Within r2SCAN+D4, CsKRb2Ag4Te4 [I4mm] (remark: without LO-TO splitting) is found to have a highest-frequency Γ mode without LO–TO splitting of 132 cm^-1.

SnTeS4 [C2/m] was studied in PET-OMAD-S+D3(BJ) (machine-learned potential) (remark: without LO-TO splitting), where its highest-frequency Γ mode without LO–TO splitting equals 329 cm^-1.

Within HSE06 hybrid DFT, Nb3MoRu2 [Cmmm, #65] (remark: without LO-TO splitting) is found to have a highest-frequency Γ mode without LO–TO splitting of 260 cm^-1.

Within DFT (PBEsol), Ba3Au2Zn2As4 [P-3m1, #164] (remark: doubtful: differences from other cells or methods may come from unequal k-meshes, smearings or other settings; without LO-TO splitting) is found to have a highest-frequency Γ mode without LO–TO splitting of 193 cm^-1.

CaMgAgAuZn [C2221, #20] was studied in r2SCAN meta-GGA (remark: without LO-TO splitting), where its highest-frequency Γ mode without LO–TO splitting equals 250 cm^-1.

Within PET-OMAD-S (machine-learned potential), In5AlN5As [P3m1] (remark: without LO-TO splitting) is found to have a highest-frequency Γ mode without LO–TO splitting of 703 cm^-1.

Within PET-OMat-S (machine-learned potential), Zr2Si3C5 [Imm2, #44] (remark: without LO-TO splitting) is found to have a highest-frequency Γ mode without LO–TO splitting of 867 cm^-1.

Within PET-OMat-S (machine-learned potential), YIn4P5 [I-4m2, #119] (remark: without LO-TO splitting) is found to have a highest-frequency Γ mode without LO–TO splitting of 331 cm^-1.